tetragonal YFe2SiP [I4mm]; DFT (r2SCAN); d ln M/d ln V 2.36; B 117 GPa
triclinic C16H11N3 [P-1]; r²SCAN+rVV10; heat of formation 0.1 eV/atom
hexagonal Zr4Al3 [P6/mmm]; DFT (r2SCAN); plasma frequency ω_p 3.94 eV; rms band velocity at the Fermi level 5.10 ×10⁵ m/s; product of resistivity and mean free path 17.3 ×10⁻¹⁶ Ω m²; minimum plasma energy ħω_p 3.34 eV; highest plasma frequency ω_p in any direction 4.92 eV; ρ_0λ along the best axis 12.2 ×10⁻¹⁶ Ω m²
hexagonal LiSr2CuAs2 [P-6m2]; hybrid DFT (HSE06); calculated E_g (direct) 1.22 eV; calculated E_g^SOC 1.18 eV
GaAl2VO6 [R3]; r²SCAN+U; heat of formation -2.8 eV/atom
tetragonal Ce2PbH2 [I4/mmm]; DFT (r2SCAN); principal component of the electric field gradient at the lead site 16.0 ×10²¹ V/m²; asymmetry parameter of the electric field gradient at Pb 0.00; principal component of the electric field gradient at the hydrogen site -0.16 ×10²¹ V/m²; asymmetry parameter of the electric field gradient at H 0.00; unsigned quadrupole coupling constant (QCC) of H 0.011 MHz; highest nuclear quadrupole resonance frequency of hydrogen 0.008 MHz
orthorhombic KCuF5 [Imma]; DFT (r2SCAN); electron band mass 0.94 mₑ
ScSeS [C2/m]; DFT (r2SCAN); mean atoms-in-molecules (AIM) basin volume for Sc 10.5 Å^3; mean atoms-in-molecules (AIM) basin volume for Se 29.5 Å^3; mean atoms-in-molecules (AIM) basin volume for S 28.1 Å^3
hexagonal Nb5Se8 [P63/mmc]; DFT (r2SCAN); orbital-resolved DOS at E_F for Nb 4d (eV⁻¹ per Nb atom) 0.68; orbital-resolved DOS at E_F for Se 4p (eV⁻¹ per Se atom) 0.10
tetragonal ZrTi2ZnC [P4/mmm]; DFT (r2SCAN); ε_2 at 3 eV excluding the intraband (Drude) term 14; ε_2 at 5 eV excluding the intraband (Drude) term 11
TiNi4P2 [P42/mnm]; DFT (r2SCAN); orbital-resolved DOS at E_F for Ti 3d (eV⁻¹ per Ti atom) 1.53; orbital-resolved DOS at E_F for Ni 3d (eV⁻¹ per Ni atom) 0.70; orbital-resolved DOS at E_F for P 3p (eV⁻¹ per P atom) 0.24
tetragonal Pt4AuZn [P4/mmm]; DFT (r2SCAN); average imaginary part of the interband relative permittivity (800–2500 nm) 40
trigonal ZnSnVF6 [P-31c]; r²SCAN+U; magnetic moment per atom 0.3 μ_B/atom
trigonal Ti2Co3In [P-3m1]; DFT (r2SCAN); N(E_F) 0.35 per eV per atom
Mg5TiPt6 [Immm]; DFT (r2SCAN); density of states at the Fermi level with spin-orbit coupling 0.30 per eV per atom; atomisation energy per atom including spin-orbit effects 4.57 eV/atom
orthorhombic BiMgO3 [Pnma]; DFT (r2SCAN); absorption cross section per particle volume (C_abs/V) for a small sphere immersed in water, 400 to 700 nm 11 μm²/μm³; absorption cross section per particle volume (C_abs/V) for a small sphere immersed in water, 700 to 1350 nm 9.7 μm²/μm³